Formula	Symmetry	Case	observed	Theory	Result
La2LuAlO6	P2_1/c, no. 14	spin-unpolarized	-	DFT (r2SCAN)	D_calc 7.49 g/cm³; cohesive energy 6.93 eV/atom
Ag2TeS	Pca2_1, no. 29	-	-	DFT (PBE)	D_calc 6.43 g/cm³; energy above the convex hull of competing phases 39 meV per atom; cohesive energy 2.65 eV/atom
K2Sn2S5	C2/c, no. 15	-	density = 3.35 g/cm³ (monoclinic, calculated from the measured cell, X-ray)	r2SCAN+rVV10	D_calc 3.36 g/cm³; cohesive energy 3.62 eV/atom
NaRuIrO6	P312, no. 149	-	-	r2SCAN+rVV10	D_calc 6.15 g/cm³; energy above the convex hull of competing phases 47 meV per atom; cohesive energy 4.70 eV/atom
MnWCl7	P1, no. 1	-	-	r2SCAN+rVV10	D_calc 3.64 g/cm³; energy above the convex hull of competing phases 28 meV per atom; cohesive energy 3.61 eV/atom
RbCuCrF6	I-4m2	-	-	r2SCAN+U	D_calc 4.10 g/cm³
Na2ZnH4	I-42d, no. 122	-	-	DFT (r2SCAN)	D_calc 1.94 g/cm³; energy above the convex hull of competing phases 15 meV per atom; cohesive energy 2.07 eV/atom
MgAl2S4	R-3m, no. 166	-	-	r2SCAN+rVV10	D_calc 2.39 g/cm³; cohesive energy 4.46 eV/atom